First-principles data

We ran hybrid DFT (HSE06) on cubic GdAlF₆ (Fm3̄m) and found that its net moment is 0.88 μB per atom.

When tetragonal MnPdP(100) (P4/nmm) (film 3.6 angstroms in thickness) is calculated with hybrid DFT (HSE06), the net moment is 1.33 μB per atom.

We ran DFT (r2SCAN) on the (100) surface of Fe7Ir (I4/mmm) (4.0 Å film) and found that its net moment is 2.68 μB per atom.

We ran SOGGA on a (110) thin film of CrMnIrSi (around 8 angstroms thick, outermost chromium swapped out for niobium) (remark: doubtful) and found that its net moment is 0.49 μB per atom.

When monoclinic FeNiSe₄(001) (P2₁/c) (film 11.5 angstroms in thickness) is calculated with hybrid DFT (HSE06), the net moment is 0.33 μB per atom.

When orthorhombic SrCuFe₂F₈ (Cmmm) is calculated with DFT (r2SCAN), the net moment is 0.75 μB per atom.

When cubic Mn₄IrPt₃Sn₄ (P4̄3m) is calculated with optB88-vdW, the net moment is 1.18 μB per atom.

We ran DFT (PBEsol) on orthorhombic CePtZn(001) (Pnma) (film 7.9 angstroms in thickness) and found that its net moment is 0.31 μB per atom.

We ran DFT (r2SCAN) on the (10-10) surface of Mn3Cu4Ge2 (P-62m) (12.0 Å film) and found that its net moment is 1.27 μB per atom.

When cubic NbFeIrAl(110) (F4̄3m) (film 4.3 angstroms in thickness) is calculated with HISS, the net moment is 0.26 μB per atom.

When CaNi2O5 (Pmmn) is calculated with DFT (r2SCAN), the net moment is 0.26 μB per atom.

When orthorhombic CsFe₂Se₃(110) (Cmcm) (film 7.4 angstroms in thickness) is calculated with DFT (r2SCAN), the net moment is 0.83 μB per atom.

We ran HISS on HoOH (F-43m) and found that its net moment is 1.33 μB per atom.

When a (111) thin film of EuPd₃ (with a thickness of about 7 Å) is calculated with hybrid DFT (HSE06), the net moment is 1.72 μB per atom.

When monoclinic RuCo₂Ni₃Cu₂ (C2/m) is calculated with DFT (PBEsol), the net moment is 0.56 μB per atom.

When the (0001) surface of Pd3Ni (P63/mmc) (6.6 Å film) is calculated with DFT (PBEsol), the net moment is 0.47 μB per atom.